Computed values

Within binary-encounter-Bethe (BEB) theory on Hartree-Fock orbitals with an ωB97M-V threshold, gaseous FeCl3 (name: iron trichloride) (remark: not checked against measurements; Hartree-Fock's electronic state may differ from DFT's) is found to have a total electron-impact ionization cross section at 100 eV of 11.1 Å², a total electron-impact ionization cross section at 200 eV of 8.88 Å², a total electron-impact ionization cross section at 500 eV of 5.28 Å² and a total electron-impact ionization cross section at 1000 eV of 3.23 Å².
gaseous AlH2(vinyl) (name: dihydrido(vinyl)aluminium) was studied in binary-encounter-Bethe (BEB) theory on Hartree-Fock orbitals with an ωB97M-V threshold (remark: not checked against measurements), where its total electron-impact ionization cross section at 100 eV equals 8.19 Å², its total electron-impact ionization cross section at 200 eV equals 6.21 Å², its total electron-impact ionization cross section at 500 eV equals 3.52 Å² and its total electron-impact ionization cross section at 1000 eV equals 2.10 Å².